{"formula": "O vacancy near the SiO2/4H-SiC interface on the polar basal-plane faces", "case": "0.9 Å into the amorphous SiO2 from interface 1, the Si face, (0001), of 4H-SiC against SiO2", "xc": "HSE", "remark": "one site in one model; a metastable level; this method missed its lab check", "(+2/+1) charge transition level above the VBM of 4H-SiC [eV]": 0.94}